First-principles data

| compound | space group | theory | crystallographic density D_x [g/cm³] | ⟨d_NN⟩ [angstrom] | lattice parameter a [angstrom] | b lattice parameter [angstrom] | c lattice constant [angstrom] | conventional unit cell angle β [deg] |
|---|---|---|---|---|---|---|---|---|
| In3Ga3P2Sb4 | Cm | PBE | 5.146 | 2.579 | 14.42 | 4.375 | 12.44 | 114.9 |